Calculated properties

PBEsol gives P substituting for O in tetragonal zircon BiVO4 [I41/amd] (1 in 24) a substitution energy E_sub of 5.85 eV. HSE06 gives a (110) film of ScPtGaAl (about 12 Å thick (on the ordered crystal's own axes)) a computed band gap of 0.00 eV.